{"formula": "Ba2TiPbO6", "sg": "Fm-3m", "xc": "DFT (PBEsol)", "remark": "without LO-TO splitting", "highest zone-center phonon [cm⁻¹]": 721}
{"formula": "RhGe (rhodium germanide)", "sg": "P63/mmc, #194", "xc": "PET-OMat-S (machine-learned potential)", "energy relative to the Pm-3m structure [meV/atom]": -173.4}
{"formula": "Cs2CuBiCl6", "sg": "P4/mmm", "xc": "PET-MAD-S 1.6 (machine-learned potential)", "formation energy [eV per atom]": -1.48}
{"formula": "Ti4C3", "sg": "R-3m", "xc": "DFT (PBEsol)", "density [g/cm³]": 4.371, "mean distance to the nearest neighbour [Å]": 2.063, "lattice constant a [Å]": 3.515, "lattice constant c [Å]": 24.23, "mean distance from the Ti site to its 4 nearest neighbours [Å]": 2.113}
{"formula": "CaBeO4", "sg": "P21/c", "xc": "HSE06@PBE", "theoretical band gap [eV]": 4.44}
{"formula": "Bi2Te3 (bismuth telluride)", "sg": "R-3m, #166", "case": "(0001)-plane biaxial strain: +2.4%, cell clamped out of plane", "xc": "HSE06@PBE", "theoretical band gap [eV]": 0.50, "experiment": "unstrained Bi2Te3 (R-3m): band gap 0.15 eV (0 K)"}
{"formula": "NiPt3Pd2Au2", "sg": "Fmm2, #42", "case": "(010)-plane biaxial strain: +2.25%, cell clamped out of plane", "xc": "EAM (force field)", "energy relative to the unstrained cell [meV/atom]": 22.10, "mean in-plane stress, positive in tension [GPa]": 9.745}
{"formula": "WAl2", "sg": "Cmmm", "xc": "DFT (PBEsol)", "density of states within about 0.2 eV of the Fermi level [states/eV per atom]": 0.640}